When an O atom (bonded to 3 In and 1 Ga; 3.08 Å from the defect) at interstitial H (charge -1; as a hydroxyl; nearest metals Zn at 2.4 Å, Zn at 2.4 Å, Ga at 2.5 Å, In at 2.9 Å and Ga at 2.9 Å) in low-density a-InGaZnO4 model with ρ = 5.53 g·cm⁻³ is calculated with HSE06 on r²SCAN geometries (remark: such values missed their lab check; a learned potential made the glass; metals trap two of the electrons, and in HSE06 such forms are almost never as stable as charge +1; includes a lasting rearrangement of the glass), the C_Q(¹⁷O) is -2.23 MHz.